DFT results

r²SCAN predicts that YNi2Sn2 (C2/m) has a V<sub>zz</sub>(Y) of -9.33 ×10²¹ V/m², an Y-site field-gradient asymmetry parameter of 0.97, a V<sub>zz</sub>(Ni) of 2.10 ×10²¹ V/m², a Ni-site field-gradient asymmetry parameter of 0.92, a Ni quadrupolar coupling constant C<sub>Q</sub> (absolute value) of 8.21 MHz and a highest-frequency Ni NQR line of 4.65 MHz.
r²SCAN predicts that In<sub>4</sub>Au<sub>4</sub>Ca<sub>3</sub> (Immm, orthorhombic) has a V<sub>zz</sub>(In) of -5.75 ×10²¹ V/m², an In-site field-gradient asymmetry parameter of 0.91, an In quadrupolar coupling constant C<sub>Q</sub> (absolute value) of 107 MHz and a highest-frequency In NQR line of 16.6 MHz.
r²SCAN+rVV10 gives C<sub>11</sub>H<sub>21</sub>AlO<sub>6</sub> (P-1, triclinic) a V<sub>zz</sub>(Al) of -5.78 ×10²¹ V/m², an Al-site field-gradient asymmetry parameter of 0.81, an Al quadrupolar coupling constant C<sub>Q</sub> (absolute value) of 20.5 MHz and a highest-frequency Al NQR line of 5.59 MHz.
r²SCAN+rVV10 gives InSb<sub>3</sub>S<sub>6</sub> (Cmc2<sub>1</sub>, orthorhombic) a V<sub>zz</sub>(In) of 8.57 ×10²¹ V/m², an In-site field-gradient asymmetry parameter of 0.83, an In quadrupolar coupling constant C<sub>Q</sub> (absolute value) of 160 MHz and a highest-frequency In NQR line of 25.1 MHz.
r²SCAN gives Wadsley–Roth VNb<sub>9</sub>O<sub>25</sub> a V<sub>zz</sub>(V) of 4.03 ×10²¹ V/m², a V-site field-gradient asymmetry parameter of 0.00, a V quadrupolar coupling constant C<sub>Q</sub> (absolute value) of 5.06 MHz and a highest-frequency V NQR line of 1.09 MHz.
r²SCAN gives Al<sub>7</sub>NiLa<sub>2</sub> (I4<sub>1</sub>md, tetragonal) a V<sub>zz</sub>(Ni) of 0.88 ×10²¹ V/m², a Ni-site field-gradient asymmetry parameter of 0.42, a Ni quadrupolar coupling constant C<sub>Q</sub> (absolute value) of 3.44 MHz and a highest-frequency Ni NQR line of 1.77 MHz.
r²SCAN+U gives CoCdLiF<sub>6</sub> (C2/c, monoclinic) a V<sub>zz</sub>(Co) of 23.9 ×10²¹ V/m², a Co-site field-gradient asymmetry parameter of 0.11, a Co quadrupolar coupling constant C<sub>Q</sub> (absolute value) of 243 MHz and a highest-frequency Co NQR line of 52.0 MHz.
r²SCAN gives Ga<sub>2</sub>InZr (P4/mmm, tetragonal) a V<sub>zz</sub>(Zr) of -1.99 ×10²¹ V/m², a Zr-site field-gradient asymmetry parameter of 0.00, a Zr quadrupolar coupling constant C<sub>Q</sub> (absolute value) of 8.48 MHz, a highest-frequency Zr NQR line of 2.54 MHz, a V<sub>zz</sub>(In) of 11.1 ×10²¹ V/m² and an In-site field-gradient asymmetry parameter of 0.00.
r²SCAN+rVV10 predicts that C<sub>7</sub>H<sub>6</sub>ClNS (P2<sub>1</sub>/c, monoclinic) has a V<sub>zz</sub>(N) of -5.13 ×10²¹ V/m², a N-site field-gradient asymmetry parameter of 0.43, a N quadrupolar coupling constant C<sub>Q</sub> (absolute value) of 2.54 MHz, a highest-frequency N NQR line of 2.18 MHz, a V<sub>zz</sub>(S) of 18.1 ×10²¹ V/m² and a S-site field-gradient asymmetry parameter of 0.86.
r²SCAN gives RhMn<sub>3</sub> (Immm, orthorhombic) a V<sub>zz</sub>(Rh) of -1.01 ×10²¹ V/m² and a Rh-site field-gradient asymmetry parameter of 0.48.
r²SCAN predicts that NiCo<sub>2</sub>Sb<sub>6</sub> (P-31m, trigonal) has a V<sub>zz</sub>(Co) of 1.31 ×10²¹ V/m², a Co-site field-gradient asymmetry parameter of 0.00, a Co quadrupolar coupling constant C<sub>Q</sub> (absolute value) of 13.3 MHz, a highest-frequency Co NQR line of 2.84 MHz, a V<sub>zz</sub>(Ni) of -2.42 ×10²¹ V/m² and a Ni-site field-gradient asymmetry parameter of 0.00.
r²SCAN predicts that Zn<sub>7</sub>Cu<sub>2</sub>Ca<sub>3</sub> (R-3m, rhombohedral) has a V<sub>zz</sub>(Cu) of -1.66 ×10²¹ V/m², a Cu-site field-gradient asymmetry parameter of 0.00, a Cu quadrupolar coupling constant C<sub>Q</sub> (absolute value) of 8.81 MHz and a highest-frequency Cu NQR line of 4.41 MHz.
r²SCAN gives Ga<sub>3</sub>InZn<sub>2</sub> (C2/m, monoclinic) a V<sub>zz</sub>(In) of -12.1 ×10²¹ V/m², an In-site field-gradient asymmetry parameter of 0.61, an In quadrupolar coupling constant C<sub>Q</sub> (absolute value) of 226 MHz and a highest-frequency In NQR line of 36.5 MHz.
r²SCAN predicts that CoHfSi (Cmcm, orthorhombic) has a V<sub>zz</sub>(Hf) of -3.98 ×10²¹ V/m², a Hf-site field-gradient asymmetry parameter of 0.29, a Hf quadrupolar coupling constant C<sub>Q</sub> (absolute value) of 324 MHz, a highest-frequency Hf NQR line of 68.9 MHz, a V<sub>zz</sub>(Co) of 3.19 ×10²¹ V/m² and a Co-site field-gradient asymmetry parameter of 0.27.
r²SCAN gives Ca2Ir2Si2B (C2/m) a V<sub>zz</sub>(Ca) of -0.77 ×10²¹ V/m², a Ca-site field-gradient asymmetry parameter of 0.57, a Ca quadrupolar coupling constant C<sub>Q</sub> (absolute value) of 0.761 MHz, a highest-frequency Ca NQR line of 0.158 MHz, a V<sub>zz</sub>(Si) of 3.31 ×10²¹ V/m² and a Si-site field-gradient asymmetry parameter of 0.73.
r²SCAN predicts that Al<sub>3</sub>Zr<sub>5</sub> (P6<sub>3</sub>/mcm, hexagonal) has a V<sub>zz</sub>(Al) of 1.17 ×10²¹ V/m², an Al-site field-gradient asymmetry parameter of 0.58, an Al quadrupolar coupling constant C<sub>Q</sub> (absolute value) of 4.14 MHz and a highest-frequency Al NQR line of 1.17 MHz.
r²SCAN gives KPdCl2F (P4/mmm) a V<sub>zz</sub>(K) of -0.112 ×10²¹ V/m², a K-site field-gradient asymmetry parameter of 0.00, a K quadrupolar coupling constant C<sub>Q</sub> (absolute value) of 0.164 MHz, a highest-frequency K NQR line of 0.082 MHz, a V<sub>zz</sub>(Cl) of 20.2 ×10²¹ V/m² and a Cl-site field-gradient asymmetry parameter of 0.04.
r²SCAN predicts that CuZrGeSb (P4/nmm, tetragonal) has a V<sub>zz</sub>(Zr) of 0.93 ×10²¹ V/m², a Zr-site field-gradient asymmetry parameter of 0.00, a Zr quadrupolar coupling constant C<sub>Q</sub> (absolute value) of 3.96 MHz, a highest-frequency Zr NQR line of 1.19 MHz, a V<sub>zz</sub>(Cu) of 1.43 ×10²¹ V/m² and a Cu-site field-gradient asymmetry parameter of 0.00.
r²SCAN+U gives FeMgBaF<sub>7</sub> (P2<sub>1</sub>/c, monoclinic) a V<sub>zz</sub>(Ba) of -5.08 ×10²¹ V/m², a Ba-site field-gradient asymmetry parameter of 0.92, a Ba quadrupolar coupling constant C<sub>Q</sub> (absolute value) of 29.0 MHz, a highest-frequency Ba NQR line of 16.4 MHz, a V<sub>zz</sub>(Mg) of -1.21 ×10²¹ V/m² and a Mg-site field-gradient asymmetry parameter of 0.10.
r²SCAN+rVV10 gives Zn<sub>3</sub>Cs<sub>2</sub>Te<sub>4</sub> (Ibam, orthorhombic) a V<sub>zz</sub>(Cs) of -2.22 ×10²¹ V/m², a Cs-site field-gradient asymmetry parameter of 0.68, a Cs quadrupolar coupling constant C<sub>Q</sub> (absolute value) of 0.184 MHz, a highest-frequency Cs NQR line of 0.038 MHz, a V<sub>zz</sub>(Te) of 11.8 ×10²¹ V/m² and a Te-site field-gradient asymmetry parameter of 0.97.
r²SCAN gives Al<sub>9</sub>Fe<sub>3</sub>Mg (C2/m, monoclinic) a V<sub>zz</sub>(Mg) of 0.34 ×10²¹ V/m², a Mg-site field-gradient asymmetry parameter of 0.19, a Mg quadrupolar coupling constant C<sub>Q</sub> (absolute value) of 1.64 MHz and a highest-frequency Mg NQR line of 0.490 MHz.
r²SCAN gives InRh<sub>4</sub>Sc<sub>5</sub> (P4/mmm, tetragonal) a V<sub>zz</sub>(In) of -5.52 ×10²¹ V/m², an In-site field-gradient asymmetry parameter of 0.00, an In quadrupolar coupling constant C<sub>Q</sub> (absolute value) of 103 MHz and a highest-frequency In NQR line of 17.2 MHz.
r²SCAN gives W3GaAl3Ge2 (C2) a V<sub>zz</sub>(Ga) of -3.14 ×10²¹ V/m², a Ga-site field-gradient asymmetry parameter of 0.06, a Ga quadrupolar coupling constant C<sub>Q</sub> (absolute value) of 13.0 MHz, a highest-frequency Ga NQR line of 6.49 MHz, a V<sub>zz</sub>(Ge) of -6.64 ×10²¹ V/m² and a Ge-site field-gradient asymmetry parameter of 0.10.
r²SCAN+rVV10 predicts that Ba<sub>5</sub>Na<sub>2</sub>Br<sub>12</sub> (C2/m, monoclinic) has a V<sub>zz</sub>(Na) of -0.26 ×10²¹ V/m², a Na-site field-gradient asymmetry parameter of 0.62, a Na quadrupolar coupling constant C<sub>Q</sub> (absolute value) of 0.648 MHz and a highest-frequency Na NQR line of 0.344 MHz.